Calculated properties

## Ru2Y4Mg3 (P2/m, No. 10)
SevenNet-0 (machine-learned potential) results
bulk modulus B: 53 GPa

## Hg3CdSTe3 (Amm2, No. 38)
MACE-MPA-0 (machine-learned potential) results
bulk modulus B: 36 GPa

## In8Au3Ag (P422, No. 89)
r²SCAN results
bulk modulus B: 69 GPa

## WGaInO6 (P-42_1m, No. 113)
PET-OMat-S (machine-learned potential) results
bulk modulus B: 177 GPa

## Hf2Mg2SbAs (Cmcm, No. 63)
GGA-PBEsol results
bulk modulus B: 80 GPa

## HgTi2Cl4 (C2/m, No. 12)
MACE-MPA-0+D3(BJ) (machine-learned potential) results
bulk modulus B: 15 GPa

## Ba3ScO (Pm-3m)
vdW-DF results
bulk modulus B: 31 GPa

## Bi2PbO6 (P-31m, No. 162)
optB88-vdW results
bulk modulus B: 78 GPa

## Zn3BeSe4 (P-43m, No. 215)
PET-MAD-S 1.6 (machine-learned potential) results
bulk modulus B: 64 GPa

## SnCSi8 (Cm, No. 8)
PET-MAD-S 1.6 (machine-learned potential) results
bulk modulus B: 89 GPa

## Ca6SeTe5 (C2/m)
GGA-PBEsol results
bulk modulus B: 42 GPa

## AlPt7Ge2 (I4/mmm, No. 139)
MACE-MPA-0 (machine-learned potential) results
bulk modulus B: 196 GPa